RPBE//r2SCAN+rVV10 predicts that the etch step (*O)SiF3 + Cl(g) → *O• + SiClF3(g) (Cl• breaking the last Si-O back bond, from the Si side; once the site has reacted with 2 HF) on amorphous SiO2 with 4.1 F per nm² (at a site where one Si atom starts bonded to F at 1.56, F at 1.57, F at 1.57, O at 1.60 Å, 1.45 nm² cell) (remark: r2SCAN+rVV10 missed its lab check on barriers; one patch of a glass that a learned potential made; one site of one small amorphous model; semilocal DFT tends to lower or remove radicals' barriers; the surface is metastable, as it has a lower form; without the halogen atom's spin-orbit coupling) has a transition-state energy (relative to the separated reactants) of 1.39 eV.

PBEsol on HSE06 geometries predicts that a Lu-for-Hf substitution adjacent to a Ti-for-Hf substitution in monoclinic hafnium dioxide (space group P21/c) (charge 0, spin 1/2, about C1 symmetry, nucleus: Ti with 7 O at 1.82 to 2.24 Å, part of the defect, 2.08 Å from the atom with the most spin) has a net spin on the atom (in its Voronoi cell) of -0.025 electrons.

DFT (r2SCAN) gives Pt diffusing by the vacancy mechanism in Ti2AlN (titanium aluminum nitride) (space group P63/mmc) (substitutional on the Al site, paired with V_Al) a magnetic moment of Pt (at the transition state) of 0 μB, a relaxation volume (at the transition state) of 1.5 Å³, a shortest Pt-Al distance (at the transition state) of 2.79 Å and a shortest Pt-Ti distance (at the transition state) of 2.80 Å.

PBEsol on HSE06 geometries gives a Hf-for-Al substitution adjacent to a Mg-for-Al substitution in 2H-aluminum nitride (charge +1, spin 1/2, about Cs symmetry, nucleus: Al with 4 N at 1.87 to 1.91 Å, 1.91 Å from the atom with the most spin, mean of 2 alike) a quadrupole coupling eQVzz/h of ²⁷Al of 4.69 MHz and a net spin on the atom (in its Voronoi cell) of 0.000 electrons.

PBEsol on HSE06 geometries predicts that a C-for-O substitution adjacent to an Y-for-Al substitution in alpha-aluminium oxide (charge 0, spin 1, about C1 symmetry, nucleus: Al with 5 O at 1.85 to 2.03 Å and 1 C at 1.93 Å, 1.93 Å from the atom with the most spin) (remark: the isotropic part lacks core polarization) has an isotropic ²⁷Al hyperfine coupling a of -23.5 MHz and an axial ²⁷Al hyperfine coupling b (A∥ = a + 2b) of 1.46 MHz.

LAK on r2SCAN geometries predicts that an O atom (bonded to 1 In, 1 Ga and 2 Zn; 3.55 Å from the defect) at an O vacancy holding two H (charge 0; as two H on metals; the missing O was bonded to 2 In, 1 Ga and 1 Zn; nearest metals Zn at 1.7 Å, Ga at 2.0 Å, In at 2.8 Å, In at 2.8 Å and In at 3.2 Å) in amorphous In-Ga-Zn oxide (In:Ga:Zn = 3:2:1) (remark: such values missed their lab check; a learned potential made the glass; includes a lasting rearrangement of the glass) has a quadrupole coupling C_Q of ¹⁷O of -2.22 MHz.

DD-RSH-CAM predicts that a Ru-for-Al substitution in InAl3As4 (indium aluminum arsenide) (space group P-43m) (atomically ordered alloy) has an emission width at 300 K (hole capture at charge -1) of 0.26 eV.

DFT (r2SCAN) predicts that Si (Fd-3m) with Be on 3.12% of the Si sites (1.5×10²¹ cm⁻³) (periodic array of neutral dopants, at the undoped r2SCAN lattice, no spin-orbit coupling) (remark: not checked against measurements) has a band velocity relative to the undoped band's (corrected for the array's band folding, at the Fermi surface) of 0.99, a spectral weight kept by the unfolded band (at the Fermi surface) of 75 %, a share of the band on Be (at the Fermi surface) of 4.9 % and a share of the band on the replaced atom before doping (at the Fermi surface) of 3.1 %.

hybrid DFT (HSE06) predicts that near-interface N_Si in the Si3N4/Si(001) system (4.3 angstroms inside the silicon from interface 1) (remark: one site in one model; a metastable level; this method missed its lab check) has a transition level above valence band of Si (0/-1) of 0.85 eV.

HSE06-D3(BJ)//r2SCAN+rVV10 predicts that the etch step (*N)SiF3 + H(g) → *N• + SiHF3(g) (H• breaking the last Si-N back bond, from the Si side; once the site has reacted with 2 HF) on NH2/NH-terminated β-Si3N4(0001) (6.0 NH2/nm², 6.0 NH/nm²) (in-plane cell area of 1.50 nm²) has a calculated gap of the thin slab with its surface states (before the step) of 4.48 eV, a highest occupied level of the slab (before the step, relative to vacuum) of -5.32 eV, a lowest unoccupied level of the slab (before the step, relative to vacuum) of -0.84 eV, a calculated gap of the thin slab with its surface states (after the step, with any gaseous product gone) of 1.86 eV, a highest occupied level of the slab (after the step, with any gaseous product gone, relative to vacuum) of -4.92 eV and a lowest unoccupied level of the slab (after the step, with any gaseous product gone, relative to vacuum) of -3.06 eV.

PBEsol on r2SCAN geometries gives cadmium impurity atoms dissolved in niobium mononitride (space group P-6m2) (element-rich limits at μi = μi(pure element) or where a vacancy formation energy reaches zero, other compounds neglected) (remark: the same calculation in r2SCAN missed its lab check; a structure wasn't relaxed in its final electronic state) an equilibrium activation energy of diffusion by Nb vacancies, from its most stable site (Nb-rich) of 6.19 eV and an equilibrium activation energy of diffusion by Nb vacancies, from its most stable site (N-rich) of 3.53 eV.

RPBE//r2SCAN+rVV10 gives the reaction Cl* + H* → HCl(g) (recombinative desorption) at the two atoms of the upper terrace's last dimer (Si-Cl and Ge-H) on stepped Si(001)-(2×1) with rebonded SB steps, H-terminated except at the reaction site (surface supercell of 4.73 nm²) (remark: not checked against measurements) a reaction energy (to the separated products) of 2.05 eV, a reaction energy (to the adsorbed products, before desorption) of 2.04 eV and a desorption energy of the gaseous product of 0.02 eV.

a mean-field microkinetic model on RPBE//rev-vdW-DF2 (worse than guessing on published processes) gives thermal atomic layer deposition of rhodium on Rh(100) with Rh(EtCp)(chd) as the precursor and NH3 as the co-reactant (doses: 10 Pa for 2 s then 100 Pa for 10 s, with 5 s purges, chd: 1,3-cyclohexadiene) (remark: this model missed its lab check; the model has no sink for the precursor's carbon, so any that stays limits growth; saturation is unsure, as dense layers rebuild the surface; no growth of Rh; that may be false, as this functional puts deposition too far uphill) a net Rh growth per cycle (100 °C) of 0.00 atoms/nm², a net Rh growth per cycle (200 °C) of 0.00 atoms/nm², a net Rh growth per cycle (300 °C) of 0.00 atoms/nm² and a net Rh growth per cycle (400 °C) of 0.00 atoms/nm².

rev-vdW-DF2//r2SCAN+rVV10 predicts that the ligand transfer F* + AlCl(CH3)2 → Cl* + AlF(CH3)2, which hands Cl to a top In atom (originally bonded to 6 F; already with 1 Cl in place of as many F) on (01-12)-oriented InF3 surface (cell area 1.17 nm²) (remark: not checked against measurements) has an energy of the most strongly bound state found (relative to the separated reactants) of -2.37 eV.

binary-encounter-Bethe (BEB) theory on G0W0 levels//ωB97X-D3(BJ) predicts that gaseous Si(SH)2 (name: bis(sulfanyl)silicon) (remark: this method missed its lab check) has a peak total electron-impact ionization cross section of 12.4 Å².

B3LYP-D4/C-PCM gives the aqueous cleavage of the Si-O bond of Si(OH)2-O in the ring Si(OH)2O(SiH2O)2 (a cluster model of strained SiO2) by HF2⁻ with NH4⁺ (explicit solvation by 3 extra waters, 1 molar etchant in preassociated form, associative channel) (remark: this method missed its lab check) a Gibbs energy rise at 25 °C (between the two points that set ωB97M-V's barrier) of 49.6 kJ/mol.

r2SCAN+rVV10 gives a C atom (in a molecule with no bond to the surface; bonded to H, C and N; C-C 1.37 Å, C-N 1.37 Å) of intact adsorbed imidazole on Si(100)-(2×1):H,OH with one of each on every dimer and all OH along the same edge of the row (0.85 nm⁻² coverage) (remark: the surface is metastable, as it has a lower form) a bond length C-H of 1.08 Å and a height above the adsorbate-free surface's top heavy atom of 2.7 Å.

DD-PBE0 on HSE06 geometries predicts that Co on B's site in BN (space group F-43m) (charge 0, spin 1, about Cs symmetry, nucleus: N with 3 B at 1.51 to 1.55 Å and 1 Co at 1.77 Å, 1.77 Å from the atom with the most spin) (remark: the sign means little, as η is near 1) has a quadrupole coupling eQVzz/h of ¹⁴N of -0.64 MHz.

r2SCAN ΔSCF on r2SCAN+rVV10 geometries gives a C atom (bonded to O and Cr, and to Si and Ni of the surface) of intact adsorbed Cr(CO)6 on clean NiSi(010) slab (Miller indices referred to the Pnma cell with b shortest) (0.89 nm⁻² coverage) (remark: not checked against measurements; the thin slab distorts; the surface is metastable, as it has a lower form; at best metastable, as a reacted form is lower) a core-level C 1s binding-energy shift (relative to C bonded to O and Cr in gaseous Cr(CO)6, after adding the adsorbate-free surface's work function) of -4.49 eV, an initial-state part of the C 1s shift (relative to C bonded to O and Cr in gaseous Cr(CO)6, after adding the adsorbate-free surface's work function) of -0.85 eV and a final-state (screening) part of the C 1s shift (relative to C bonded to O and Cr in gaseous Cr(CO)6, after adding the adsorbate-free surface's work function) of -3.64 eV.

LAK on r2SCAN geometries gives an H atom (neighbours Zn at 1.64 Å (which has 3 O), In at 2.15 Å (4 O); nearest O at 2.78 and 2.79 Å) at an O vacancy holding one H (charge 0; as H on metal; the missing O was bonded to 2 In and 2 Zn; nearest metals In at 1.9 Å, Zn at 2.2 Å, In at 2.3 Å, Zn at 2.3 Å and In at 3.3 Å) in amorphous 4:2:3 indium-gallium-zinc oxide (remark: a learned potential made the glass; this form is never the stable one in HSE06) a net s spin on the atom (in its PAW sphere) of 0.026 electrons.

DFT (r2SCAN) predicts that a periodically ordered alloy containing 1 Se_Cu per 16 Cu lattice sites in copper (space group Fm-3m) (neutral Cu15Se cell of space group Im-3m, uniaxial tension along [110], other stress components relaxed) has a true tensile stress (at 8.8% tensile strain) of 4.29 GPa, a true tensile stress (at 9.4% tensile strain) of 4.19 GPa and a true tensile stress (at 10% tensile strain) of 4.10 GPa.

BEEF-vdW on rescaled rev-vdW-DF2 geometries predicts that C diffusion toward the bulk at the Ru/Si-terminated (110) face of RuSi in the CsCl-type structure (1.4 C atoms/nm², from the lowest-energy site within 2.15 Å below the surface to the lowest-energy site at a depth of 2.15–4.3 Å) (remark: not checked against measurements; not the effective barrier, as the route passes a lower minimum that would trap the atom) has an energy of the saddle point relative to the starting site (without zero-point energy) of 1.98 eV.

HSE06 on r2SCAN geometries predicts that an O atom (bonded to 3 In and 1 Ga; 3.98 Å from the defect) at an O vacancy with one H 3.9 Å away (charge -1; as H on metal; the missing O was bonded to 2 Ga and 1 Zn; the metals nearest to the vacant site are Ga at 1.3 Å, Ga at 2.1 Å, In at 2.1 Å, Ga at 3.3 Å and Ga at 3.4 Å) in amorphous 1:2:1 indium-gallium-zinc oxide (remark: such values missed their lab check; a learned potential made the glass; metals trap two of the electrons, and in HSE06 such forms are almost never as stable as charge +1) has a quadrupole coupling C_Q of ¹⁷O of 1.98 MHz.

r2SCAN (VASP) predicts that Y replacing B at the coherent twin interface with (111) twin plane in boron arsenide (space group F-43m) (rotational twin, charge state 0) (remark: not checked against measurements) has a segregation energy (on the site nearest the fault plane, negative if bound) of 0.014 eV, a segregation energy (on the lowest site near the fault, negative if bound) of -0.233 eV and a change in the fault energy per 1% of sites (of the B sites, estimated for a dilute random solution) of 2.8 mJ/m².

HISS gives an O vacancy near the interface of amorphous SiO2 on β-Ga2O3(010) (0.9 Å into the β-Ga2O3 from interface 1, at a site bonded to 3 Ga) (remark: one site in one model; the same calculation in HSE06 missed its lab check) a transition level above valence band of β-Ga2O3 (+2/0) of 3.58 eV.

DFT (r2SCAN) gives Y diffusing by the vacancy mechanism in Nb4N3 (niobium nitride) (space group I4/mmm) (substitutional on the Nb site, paired with V_Nb) (remark: this method missed its lab check) an activation energy of diffusion at a fixed vacancy concentration of 3.83 eV.

TASK predicts that near-interface P_Ge in the GeO2/Ge(001) system (3.6 angstroms inside the germanium from interface 1) (remark: one site in one model; the same calculation in HSE06 missed its lab check) has a transition level above valence band of Ge (+1/-1) of 0.42 eV.

HSE06 ΔSCF on r2SCAN+rVV10 geometries predicts that a surface O atom (bonded to In, and to Si of the adsorbate; accepting an H bond from O; 0.6 Å above the adsorbate-free surface's top heavy atom) beside reacted SiMe3Cl (split into C3H9Si (on O) and Cl (on In)) on hydroxylated bixbyite In2O3(111) substrate with 3.4 × 10¹⁴ bridging OH groups/cm² (0.56 nm⁻² coverage) (remark: its lab check passed, but had no case like this; other products may be lower) has a core-level O 1s binding energy (from the vacuum level of the adsorbate-free surface, calibrated to one measured line) of 534.03 eV and a core-level O 1s binding-energy shift (relative to the substrate's own line) of 0.20 eV.

ωB97M-V//ωB97X-D3(BJ) predicts that the gas-phase reaction Mo(N(CH3)2)4 + Si(NH2)4 → Mo(N(CH3)2)3(NH2) + Si(NH2)3(N(CH3)2) (second reactant: a molecular model of an amino group; surface modeled: silicon nitride) (remark: not checked against measurements; DFT didn't confirm the whole path) has a transition-state enthalpy at 298 K (relative to the separated reactants, singlet path, step 1 of 2) of 14.2 kJ/mol.

DFT (r2SCAN) gives Zn substitutional for Cu at the θ-CuAl2 (211) twin boundary (solute on the Cu site 3.1 Å away from the interface plane, boundary area of 0.74 nm² per solute atom) (remark: not checked against measurements) a segregation energy from a substitutional site in bulk CuAl2 (negative if bound) of 0.18 eV.

r2SCAN+rVV10 predicts that Pt adatom on a freestanding 1T-phase SnSe2 monolayer (remark: the adatom has sunk in, nearly as a split interstitial; such values missed their lab check) has a transition level above valence band (+2/+1) of -0.18 eV, a transition level below conduction band (+2/+1) of 1.29 eV, a transition level relative to the vacuum level (+2/+1) of -6.52 eV, a transition level above valence band (+1/0) of 0.36 eV, a transition level below conduction band (+1/0) of 0.75 eV and a transition level relative to the vacuum level (+1/0) of -5.98 eV.

r2SCAN+rVV10 with PBEsol's Born charges and ε∞ gives perovskite CaTiO3:Bi,Sc (4 Bi_Ca + 4 Sc_Ti per 8 f.u.) (single special quasi-random cell, stress-free bulk, Cc, pseudocubic a ≤ b ≤ c, single domain, 0 K, fixed strain) (remark: this method missed its lab check; the perovskite cell's tilts and polarity may come from its cation order; the cell is polar, so this may be a frozen ferroelectric's response; r2SCAN+rVV10 overestimates undoped CaTiO3's permittivity) a permittivity between fields of ±1 MV/cm (along c) of 50.0, a polarization induced by 1 MV/cm (along c, in the stiffer sense) of 4.27 μC/cm², an energy density stored at 1 MV/cm (along c, in the stiffer sense) of 2.14 J/cm³, a polarization induced by 1 MV/cm (along c, in the softer sense) of 4.41 μC/cm² and an energy density stored at 1 MV/cm (along c, in the softer sense) of 2.22 J/cm³.